Computed values

crystal	symmetry	system	functional	result
PtIrNi2	P4/mmm	-	r2SCAN	log moment slope with log volume 2.78; hydrostatic bulk modulus 251 GPa
BeAcCeN3	P2_1/m	-	r2SCAN shifted to the HSE06 gap	refractive index at 589 nm (at 31° from c) 3.12; refractive index at 589 nm (along b) 3.39; refractive index at 589 nm (at 43° from a) 3.45
BaGa2Sb2	Pnma	-	r2SCAN+rVV10	hole mass (along b) 0.26 m_e; hole mass (along a) 0.55 m_e; hole mass (along c) 1.1 m_e
Fr2NH5	Cm	-	r2SCAN	field gradient Vzz (N) -6.93 ×10²¹ V/m²; field gradient's asymmetry (N) 0.10; quadrupole coupling size (N) 3.43 MHz; highest NQR line (N) 2.65 MHz
CaSbF5	C2/c	-	r2SCAN	volume 17.9 Å³ per atom
VTi7N8	Fm-3m	-	r2SCAN	volume 9.4 Å³ per atom
CrScK2O4	P2/m	-	r2SCAN+U	mean Bader basin volume (K) 16.1 Å³; mean Bader basin volume (Sc) 8.4 Å³; mean Bader basin volume (Cr) 8.4 Å³; mean Bader basin volume (O) 13.4 Å³
Mn2Mg11O13	Immm	-	r2SCAN+U	electron density of states mass 0.38 m_e; effective density of conduction states at 300 K 5.8e+18 per cm³; distance to the next conduction band of its spin 0.39 eV; hole mass 2.6 m_e; hole density of states mass 6.8 m_e; effective density of valence states at 300 K 4.5e+20 per cm³
copper(II) tantalate	Imm2	-	r2SCAN	distance to the next valence band of its spin 0.00 eV
In2Au5Sr	Immm	-	r2SCAN	colour CIELAB (L*) 87; colour CIELAB (a*) -2; colour CIELAB (b*) 2; colour CIELAB (C*) 3
C12H21NO	P21	-	r2SCAN+rVV10	gap slope with pressure -54.3 meV/GPa; computed gap slope with log volume 0.58 eV; computed least direct gap slope with log volume -0.33 eV; hydrostatic bulk modulus 10.8 GPa
NiRh5Ir6	Immm	193Ir Mössbauer spectrum	r2SCAN	mean isomer shift against Ir metal 0.48 mm/s
Ti6Sn2N	Fm-3m	-	r2SCAN	formation energy -0.71 eV per atom
scandium tellurate	P321	-	r2SCAN	gap slope with pressure 21.5 meV/GPa; computed gap slope with log volume -3.61 eV; computed least direct gap slope with log volume -4.03 eV; hydrostatic bulk modulus 168 GPa
KMgFeP2O8	P2_1/c	-	r2SCAN+U	distance to the next valence band of its spin 0.00 eV
NiSiSe3	C2/m	-	r2SCAN+rVV10	bulk modulus 26 GPa
GeV3O9	Cc	-	r2SCAN+U	electron density of states mass 1.1 m_e; effective density of conduction states at 300 K 3e+19 per cm³; distance to the next conduction band of its spin 0.21 eV; distance to the conduction bottom of the other spin 0.28 eV; hole mass 4.3 m_e; hole density of states mass 4.6 m_e
C24H20I8N2	P-1	-	r2SCAN+rVV10	nearest neighbours (C–H) 1.08 Å; nearest neighbours (C–N) 1.35 Å; nearest neighbours (C–C) 1.37 Å; nearest neighbours (C–I) 2.11 Å; nearest neighbours (I–I) 2.91 Å
Ga5Co10Mn4Cr	R-3m	-	r2SCAN	electrons per atom (filled shells, Cr 3d) 5.1; band centre from the Fermi level (filled shells, Cr 3d) -1.87 eV; electrons per atom (filled shells, Mn 3d) 5.7; band centre from the Fermi level (filled shells, Mn 3d) -2.28 eV; electrons per atom (filled shells, Co 3d) 7.9; band centre from the Fermi level (filled shells, Co 3d) -1.77 eV
MnCo3Te4	P-43m	-	r2SCAN	largest spin moment within a sphere 3.93 μB
AgCeBr6	P-1	-	r2SCAN+rVV10	electrons per atom (filled shells, Ag 4d) 9.6; band centre from the valence band top (filled shells, Ag 4d) -3.54 eV; electrons per atom (filled shells, Ce 5d) 2.1; electrons per atom (filled shells, Ce 4f) 1.0; band centre from the valence band top (filled shells, Ce 4f) -1.11 eV; electrons per atom (filled shells, Br 4p) 5.2
RuNi4W	Cmmm	-	r2SCAN	unscreened plasma energy of free electrons 4.47 eV; least unscreened plasma energy over polarisations 4.13 eV; lowest plasmon 12.94 eV; plasmonic quality −ε1/ε2 at 633 nm 0.30; sunlight absorbed by an opaque piece 31 %; daylight through a 10 nm film 13 %
GaNb5Si2	I4/mcm	-	r2SCAN	mean interband ε2 from 800 to 2500 nm 43
GaIn2Ca	P4/mmm	-	r2SCAN	electrons per atom (filled shells, Ga 4p) 2.2; band centre from the Fermi level (filled shells, Ga 4p) -2.48 eV